DFT results

DFT-PBEsol run on (10-11)-oriented Ge₇Ta₁₀ surface (P-31m, trigonal), 8.4 Å film finished: work function Φ = 4.05 eV
r2SCAN+SOC run on (0 0 1)-oriented Mo₈Nb₃W surface (Immm, orthorhombic), 4.7 Å film finished: work function Φ = 3.90 eV
DFT-PBEsol run on (1 0 0)-oriented LaNiRhSi₂ surface (P4/nmm, tetragonal), 6.1 Å film finished: work function Φ = 3.92 eV
hybrid DFT (HSE06) run on TaNb5W2 (I4/mmm), (100) surface, 6.9 Å film finished: work function Φ = 4.75 eV
DFT-PBEsol run on Mo2Ru3Ni (P3m1), (11-20) surface, 8.1 Å film finished: work function Φ = 4.32 eV
DFT-PBEsol run on (0 1 0)-oriented Cs₄O₄Pt surface (C2/m, monoclinic), 9.9 Å film finished: work function Φ = 3.44 eV
hybrid DFT (HSE06) run on (10-10)-oriented BaMo₃Se₃ surface (P6₃/m, hexagonal), 7.7 Å film (remark: doubtful) finished: work function Φ = 2.55 eV
DFT-PBEsol run on (1 1 0)-oriented ordered Hf₀.₂₅Zr₀.₂₅Ti₀.₅N surface (P4mm, tetragonal), 11.0 Å film finished: work function Φ = 2.53 eV
r2SCAN+SOC run on (1 1 0)-oriented Al₄Pt₂RhRu surface (P4mm, tetragonal), 6.5 Å film finished: work function Φ = 4.84 eV
DFT (r2SCAN) run on (0 1 0)-oriented Ag₂InSr₂ surface (C2/c, monoclinic), 9.1 Å film finished: work function Φ = 2.95 eV
DFT-PBEsol run on (1 0 0)-oriented GaNbZn surface (P4/nmm, tetragonal), 5.5 Å film finished: work function Φ = 4.50 eV
hybrid DFT (HSE06) run on As₂MnSc₆, (10-10) film, about 12 Å thick (on the ordered crystal's own axes), with La for the outermost Sc (remark: doubtful) finished: work function Φ = 2.58 eV